First-principles data

With DFT (r2SCAN), we obtain for the neutral aluminum self-interstitial in Ga5AlSb6 (gallium aluminum antimonide) (space group Pm, monoclinic) (24-atom cell) a maximum atomic displacement in the host lattice of 2.613 Å.

With DFT (PBEsol), we obtain for the neutral oxygen self-interstitial in BaEuFe2O5 (barium europium iron oxide) (space group P4/mmm, tetragonal) (36-atom cell) (remark: not the ground state) a maximum atomic displacement in the host lattice of 0.129 Å.

Calculations on a neutral Li interstitial in Ge2Si (space group P21) (24-atom cell) with DFT (r2SCAN) yield a maximum atomic displacement in the host lattice of 0.799 Å.

With r²SCAN+D3(BJ), we obtain for a neutral Cu interstitial in Pt2S3Se (space group P3m1) (36-atom cell) a maximum atomic displacement in the host lattice of 0.197 Å.

Calculations on the neutral silver self-interstitial in intermetallic AgSnBi (space group R-3m, rhombohedral) (24-atom cell) with DFT (r2SCAN) yield a maximum atomic displacement in the host lattice of 2.183 Å.